Calculated properties

With rev-vdW-DF2//r²SCAN+rVV10, we obtain for the reaction Sb (adatom) + Ge (top layer) → Sb (top layer) + Ge (adatom) (an adatom's exchange into the top layer) on clean germanium (001) surface with a 2×1 reconstruction (surface supercell of 2.56 nm²) (remark: not checked against measurements) an activation barrier of 0.62 eV and a reverse barrier of 0.93 eV.